{"compound": "lanthanum scandium indium nitride (LaScInN₃)", "space_group": "Imm2, #44", "method": "mBEEF", "hole mass (harmonic mean over directions) [m_e]": 0.669}
{"compound": "Ca2SnSe3", "space_group": "P-3m1", "method": "DFT-r2SCAN", "hole mass (harmonic mean over directions) [m_e]": 0.384}
{"compound": "In₅As₄Sb", "space_group": "I4̄m2, #119", "method": "DFT-HSE06", "remark": "doubtful: the gap is so narrow that the bands may be inverted", "hole mass (harmonic mean over directions) [m_e]": 0.042}
{"compound": "bismuth scandium fluoride (BiScF₆)", "space_group": "R3̄, #148", "method": "DFT-r2SCAN", "remark": "doubtful", "hole mass (harmonic mean over directions) [m_e]": 0.832}
{"compound": "MgCd5S4Te2", "space_group": "P1", "method": "DFT (LDA)", "remark": "doubtful", "hole mass (harmonic mean over directions) [m_e]": 0.594}
{"compound": "cesium yttrium thallium telluride (CsY₂TlTe₄)", "space_group": "P6̄m2, #187", "method": "DFT (LDA)", "hole mass (harmonic mean over directions) [m_e]": 0.482, "shear modulus (Hill average) [GPa]": 20.71, "Young's modulus (Hill average) [GPa]": 52.38, "elastic constant C11 [GPa]": 57.88, "elastic constant C12 [GPa]": 23.05}
{"compound": "GaAl2As3", "space_group": "C222", "method": "MS2", "hole mass (harmonic mean over directions) [m_e]": 0.232}
{"compound": "Ge₂S₃Se", "space_group": "Cm, #8", "method": "rVV10", "hole mass (harmonic mean over directions) [m_e]": 1.544}
{"compound": "cesium thallium fluoride (Cs₄TlF₅)", "space_group": "I4, #79", "method": "LMBJ", "remark": "doubtful", "hole mass (harmonic mean over directions) [m_e]": 2.977}
{"compound": "RhLiSSe", "space_group": "R3m, #160", "method": "DFT (LDA)", "hole mass (harmonic mean over directions) [m_e]": 1.386}
{"compound": "SrCaBr4", "space_group": "Cmmm", "method": "DFT-r2SCAN", "hole mass (harmonic mean over directions) [m_e]": 1.880}
{"compound": "Mg₂Si₂P₂SbAs", "space_group": "P1, #1", "method": "rMS-RPBEl", "hole mass (harmonic mean over directions) [m_e]": 0.305, "energy of mixing from MgSiPAs and MgSiPSb in the Cc structure [meV/atom]": 9.508}